monoclinic MnPd4Sb (C2/m) was studied in r²SCAN, where its formation enthalpy equals -0.43 eV atom⁻¹.
Within r²SCAN+rVV10, monoclinic Br6PbTc (C2/m) is found to have a formation enthalpy of -0.70 eV atom⁻¹.
Within r²SCAN, KZnPuO5 (C2/c) is found to have a formation enthalpy of -2.13 eV atom⁻¹.
cubic BCo3In (Pm-3m) was studied in r²SCAN, where its formation enthalpy equals 0.03 eV atom⁻¹.
Within r²SCAN+rVV10, monoclinic BaS2Sn (P2_1/m) is found to have a formation enthalpy of -1.43 eV atom⁻¹.
Within r²SCAN, Ti2Rh3Zn (P4/mmm) is found to have a formation enthalpy of -0.81 eV atom⁻¹.
Within r²SCAN, Ba8PdAu4 (R-3m) is found to have a formation enthalpy of -0.59 eV atom⁻¹.
Within r²SCAN, rhombohedral Cr3Cu2NiSe8 (R-3m) is found to have a formation enthalpy of -0.60 eV atom⁻¹.
FeOCl-type zirconium nitride chloride was studied in r²SCAN+rVV10, where its formation enthalpy equals -2.13 eV atom⁻¹.
Within r²SCAN, La3Si (Cmcm) is found to have a formation enthalpy of -0.46 eV atom⁻¹.
Mn3Ni2Pt3 (Immm) was studied in r²SCAN, where its formation enthalpy equals -0.50 eV atom⁻¹.
rhombohedral Cl6Li2Mo (R-3) was studied in r²SCAN+U+rVV10, where its formation enthalpy equals -1.52 eV atom⁻¹.
monoclinic CsO3RbZr (C2/c) was studied in r²SCAN, where its formation enthalpy equals -2.65 eV atom⁻¹.
cubic Al2La3Pd6 (Im-3m) was studied in r²SCAN, where its formation enthalpy equals -0.86 eV atom⁻¹.
rhombohedral AlNb4Te8 (R3m) was studied in r²SCAN+rVV10, where its formation enthalpy equals -0.56 eV atom⁻¹.
Within r²SCAN, rhombohedral F6MgRh (R-3) is found to have a formation enthalpy of -2.51 eV atom⁻¹.
hexagonal BaRh3Sn2 (P6/mmm) was studied in r²SCAN, where its formation enthalpy equals -0.59 eV atom⁻¹.
orthorhombic Ag2La3Pt (Cmmm) was studied in r²SCAN, where its formation enthalpy equals -0.57 eV atom⁻¹.
orthorhombic CrPd (Pnma) was studied in r²SCAN, where its formation enthalpy equals -0.10 eV atom⁻¹.
tetragonal NbRh5Ta4 (P4/mmm) was studied in r²SCAN, where its formation enthalpy equals -0.49 eV atom⁻¹.
Within r²SCAN+rVV10, C12H9ClN2O (P-1) is found to have a formation enthalpy of -0.10 eV atom⁻¹.
monoclinic AsCaP (Pm) was studied in r²SCAN, where its formation enthalpy equals -0.84 eV atom⁻¹.
Within r²SCAN, tetragonal AsPt2Sc5 (I4/mcm) is found to have a formation enthalpy of -1.10 eV atom⁻¹.
orthorhombic Cd2Cl5K (Cmcm) was studied in r²SCAN+rVV10, where its formation enthalpy equals -1.64 eV atom⁻¹.